{"formula": "reduced-density amorphous InGaZnO4 (ρ = 5.24 g cm⁻³)", "case": "O atom (bonded to 1 In, 1 Ga and 1 Zn; 2.79 Å from the defect) at interstitial H (charge -1; as H on metal; nearest metals In at 1.8 Å, In at 2.9 Å, Zn at 3.3 Å, In at 3.4 Å and Zn at 3.5 Å)", "xc": "r²SCAN", "remark": "not checked against measurements; a learned potential made the glass; usually not the lowest form at this charge; without the cell's charged background, about 0.2 eV higher per unit of positive charge; with the core hole its sign may differ", "initial-state contribution to the O 1s binding energy shift from the average over O atoms in the defect-free film [eV]": -0.13, "ΔEB(O 1s, initial state) with respect to the same site in the defect-free cell [eV]": -0.16}